Calculated properties

With r2SCAN ΔSCF, we obtain for a Ga atom (neighbours O at 1.82, 1.83, 1.85 and 1.98 Å; nearest metal In at 3.09 Å; 2.33 Å from the defect) at interstitial H (charge +1; as a hydroxyl; nearest metals Ga at 2.3 Å, Zn at 2.5 Å, In at 2.7 Å, Ga at 2.7 Å and Zn at 2.8 Å) in amorphous 2:1:1 indium-gallium-zinc oxide (remark: not checked against measurements; a learned potential made the glass; without the cell's charged background, about 0.2 eV higher per unit of positive charge) a Ga 2p BE shift vs. mean Ga BE of the defect-free film of 0.33 eV. With r2SCAN ΔSCF, we obtain for a Ga atom (neighbours O at 1.85, 1.91, 1.94 and 1.96 Å; H at 1.69 Å; nearest metal Ga at 2.85 Å; 1.69 Å from the defect) at interstitial H (charge -1; as H on metal; nearest metals Ga at 1.7 Å, In at 1.9 Å, In at 3.0 Å, Ga at 3.0 Å and In at 3.2 Å) in amorphous 2:1:2 indium-gallium-zinc oxide (remark: not checked against measurements; a learned potential made the glass; usually not the lowest form at this charge; without the cell's charged background, about 0.2 eV higher per unit of positive charge) a Ga 2p BE shift vs. mean Ga BE of the defect-free film of -0.36 eV. With HSE06 ΔSCF on r2SCAN geometries, we obtain for a Ga atom (with a share of the trapped electrons; neighbours O at 1.87, 1.90 and 1.92 Å; nearest metal Ga at 2.47 Å; 3.35 Å from the defect) at interstitial H (charge -1; as a hydroxyl; nearest metals Ga at 2.4 Å, Ga at 2.4 Å, Zn at 2.9 Å, Ga at 2.9 Å and Ga at 3.3 Å) in a-Ga-Zn-O (cation ratio Ga:Zn = 5:1) (remark: not checked against measurements; a learned potential made the glass; metals trap two of the electrons, and in HSE06 such forms are almost never as stable as charge +1; without the cell's charged background, about 0.2 eV higher per unit of positive charge) a Ga 2p BE shift vs. mean Ga BE of the defect-free film of -0.53 eV. With HSE06 ΔSCF on r2SCAN geometries, we obtain for a Ga atom (with a share of the trapped electrons; neighbours O at 1.86, 1.91 and 2.17 Å; nearest metal Ga at 2.53 Å; 2.53 Å from the defect) at interstitial H (charge -1; as a hydroxyl; nearest metals Zn at 2.4 Å, Zn at 2.5 Å, Ga at 2.5 Å, Zn at 2.9 Å and Zn at 3.1 Å) in a-InGaZnO4 (cooling rate 270 K/ps) (remark: not checked against measurements; a learned potential made the glass; metals trap two of the electrons, and in HSE06 such forms are almost never as stable as charge +1; without the cell's charged background, about 0.2 eV higher per unit of positive charge) a Ga 2p BE shift vs. mean Ga BE of the defect-free film of -0.44 eV. Calculations on a Ga atom (neighbours O at 1.80, 1.81, 1.82 and 1.96 Å; nearest metal Ga at 3.02 Å; 2.63 Å from the defect) at interstitial H (charge +1; as a hydroxyl; nearest metals Zn at 2.4 Å, In at 2.6 Å, Ga at 2.6 Å, In at 2.8 Å and In at 3.1 Å) in amorphous In-Ga-Zn oxide (In:Ga:Zn = 5:1:3) with HSE06 ΔSCF on r2SCAN geometries (remark: not checked against measurements; a learned potential made the glass; without the cell's charged background, about 0.2 eV higher per unit of positive charge) yield a Ga 2p BE shift vs. mean Ga BE of the defect-free film of 0.12 eV. With r2SCAN ΔSCF, we obtain for a Ga atom (neighbours O at 1.90, 1.95, 1.98 and 2.03 Å; H at 1.69 Å; nearest metal Zn at 2.82 Å; 1.69 Å from the defect) at an O vacancy holding one H (charge -1; as H on metal; the missing O was bonded to 1 Ga and 3 Zn; nearest metals Ga at 1.6 Å, Zn at 1.6 Å, Ga at 2.0 Å, Ga at 3.2 Å and Ga at 3.3 Å) in amorphous 1:3:2 indium-gallium-zinc oxide (remark: not checked against measurements; a learned potential made the glass; it may ionize in a larger cell; metals trap two of the electrons, and in HSE06 such forms are almost never as stable as charge +1; without the cell's charged background, about 0.2 eV higher per unit of positive charge) a Ga 2p BE shift vs. mean Ga BE of the defect-free film of 0.02 eV. Calculations on a Ga atom (bonded to 5 O at 1.88 to 1.96 Å; 3.5 Å into the amorphous In3GaZn2O8 from the interface) in a stack of amorphous In3GaZn2O8 capped with amorphous HfO2 with r2SCAN ΔSCF on HSE06 geometries (remark: atoms' shifts narrowly missed their lab check; one small model of the interface) yield a ΔBE(Ga 2p) vs. the amorphous In3GaZn2O8 interior mean of 0.19 eV. Calculations on a Ga atom (with a share of the trapped electrons; neighbours O at 1.84, 1.94, 2.04 and 2.12 Å; nearest metal In at 2.76 Å; 1.73 Å from the defect) at an O vacancy (charge 0; the missing O was bonded to 3 In and 1 Ga; nearest metals Ga at 1.7 Å, In at 2.0 Å, In at 2.5 Å, In at 2.7 Å and In at 3.2 Å) in a-In-Ga-O (cation ratio In:Ga = 1:1) with HSE06 ΔSCF on r2SCAN geometries (remark: not checked against measurements; a learned potential made the glass; it may ionize in a larger cell) yield a Ga 2p BE shift vs. mean Ga BE of the defect-free film of -1.00 eV. With HSE06 ΔSCF on r2SCAN geometries, we obtain for C on O's site next to interstitial H in beta-Ga2O3 (C2/m) (charge +3, on the O site with 3 Ga at 1.84 to 1.94 Å, atom: Ga with 3 O at 1.83 to 1.89 Å and 1 C at 2.00 Å, 2.0 Å from the defect) (remark: such values missed their lab check, which had only other elements) a Ga 2p binding energy shift with respect to the corresponding site in the pristine bulk of 0.72 eV and a Ga 2p core-level binding energy shift relative to the average over Ga sites in the perfect crystal of 0.76 eV. Calculations on an Al substitutional on Ga in hexagonal gallium nitride (charge 0, atom: Ga with 4 N at 1.95 Å, 3.2 Å from the defect) with r2SCAN ΔSCF (remark: such values missed their lab check, which had only other elements) yield a Ga 2p XPS chemical shift relative to the defect-free host of 0.02 eV, a Ga 2p initial-state CLS vs. defect-free bulk of 0.02 eV and a core-hole screening component of the gallium 2p XPS chemical shift vs. the defect-free crystal of 0.00 eV. With r2SCAN ΔSCF, we obtain for a Ga atom (neighbours O at 1.89, 1.90, 1.90 and 2.00 Å; H at 1.69 Å; nearest metal Ga at 2.87 Å; 1.69 Å from the defect) at an O vacancy holding one H (charge -1; as H on metal; the missing O was bonded to 1 In and 2 Ga; nearest metals Ga at 2.0 Å, In at 2.1 Å, Ga at 2.2 Å, Ga at 2.6 Å and Ga at 3.4 Å) in amorphous 2:3:1 indium-gallium-zinc oxide (remark: not checked against measurements; a learned potential made the glass; it may ionize in a larger cell; metals trap two of the electrons, and in HSE06 such forms are almost never as stable as charge +1; without the cell's charged background, about 0.2 eV higher per unit of positive charge) a Ga 2p BE shift vs. mean Ga BE of the defect-free film of -0.19 eV. With HSE06 ΔSCF, we obtain for a Ga atom (bonded to 5 O at 1.87 to 2.02 Å; 1.1 Å into the amorphous InGaZnO4 from the interface) in a stack of atomistic model 2 of the all-amorphous SiO2-on-InGaZnO4 stack (remark: atoms' shifts narrowly missed their lab check; one small model of the interface) a ΔBE(Ga 2p) vs. the amorphous InGaZnO4 interior mean of 0.00 eV. Calculations on a Ga atom (neighbours O at 1.82, 1.86, 1.86 and 1.92 Å; nearest metal Ga at 3.06 Å; 2.2 Å from the defect) at an O vacancy (charge +2; the missing O was bonded to 3 Ga; nearest metals Ga at 2.0 Å, Ga at 2.1 Å, Ga at 2.2 Å, Ga at 2.9 Å and Ga at 3.5 Å) in amorphous 1:4:1 indium-gallium-zinc oxide with LAK ΔSCF on r2SCAN geometries (remark: not checked against measurements; a learned potential made the glass; includes a lasting rearrangement of the glass; without the cell's charged background, about 0.2 eV higher per unit of positive charge) yield a Ga 2p BE shift vs. mean Ga BE of the defect-free film of 0.52 eV. Calculations on a Ga atom (neighbours O at 1.81, 1.86, 1.89, 2.06 and 2.13 Å; nearest metal Ga at 2.78 Å; 2.4 Å from the defect) at interstitial H (charge +1; as a hydroxyl; nearest metals Ga at 2.4 Å, Ga at 2.4 Å, Ga at 2.9 Å, Ga at 3.1 Å and Ga at 3.7 Å) in amorphous Ga-Zn oxide (Ga:Zn = 1:1) with LAK ΔSCF on r2SCAN geometries (remark: not checked against measurements; a learned potential made the glass; without the cell's charged background, about 0.2 eV higher per unit of positive charge) yield a Ga 2p BE shift vs. mean Ga BE of the defect-free film of 0.15 eV. Calculations on the nearest metal to an H on metal at an O vacancy holding one H (charge +1) in a-In-Ga-O (cation ratio In:Ga = 1:5) with LAK ΔSCF on r2SCAN geometries (remark: not checked against measurements; a learned potential made the glass; without the cell's charged background, about 0.2 eV higher per unit of positive charge; some sites include a lasting rearrangement of the glass) yield a mean Ga 2p core-level binding-energy shift over 6 Ga sites (relative to the Ga mean in the defect-free film) of 0.14 eV, a lowest Ga 2p binding energy shift among 6 Ga sites with respect to the Ga average in the defect-free film of -0.34 eV, a XPS binding-energy shift of Ga 2p from the gallium average in the defect-free film (highest value among 6 sites where the probed atom is Ga) of 0.53 eV, a ΔBE(Ga 2p) vs. the defect-free film's Ga mean, avg. of the 3 sites bonded to 3 O + 1 H of 0.06 eV and a ΔBE(Ga 2p) vs. the defect-free film's Ga mean, avg. of the 3 sites bonded to 4 O + 1 H of 0.22 eV. Calculations on a Ga atom (neighbours O at 1.86, 1.89, 1.89 and 1.93 Å; H at 1.82 Å; nearest metal Zn at 2.87 Å; 1.82 Å from the defect) at an O vacancy holding two H (charge +2; as one H on metal and a hydroxyl; the missing O was bonded to 1 In and 3 Zn; nearest metals Zn at 1.7 Å, Zn at 2.2 Å, Zn at 2.2 Å, In at 2.5 Å and Zn at 3.0 Å) in amorphous 2:1:3 indium-gallium-zinc oxide with LAK ΔSCF on r2SCAN geometries (remark: not checked against measurements; a learned potential made the glass; without the cell's charged background, about 0.2 eV higher per unit of positive charge) yield a Ga 2p BE shift vs. mean Ga BE of the defect-free film of -0.07 eV.